Calculated properties

ordered Sc0.25Al0.75N [#156], Hg_Al defect (site 4 of 6), 1 out of 18; WC (remark: doubtful: it includes the strain energy of another functional's geometry); substitution energy E_sub 6.2 eV
Pt5Al3 [#55], Ni_Al defect (next to 2 Al and 10 Pt), 1 out of 12; r2SCAN+rVV10; substitution energy E_sub 2.0 eV
WSi2C3 [P3m1], N substituting for C (next to 4 Si), 1 in 12; SevenNet-l3i5 (machine-learned potential); substitution energy E_sub -1.2 eV
delafossite copper indium oxide [#166], Pd_In defect, 1 out of 7; r2SCAN meta-GGA; substitution energy E_sub 3.6 eV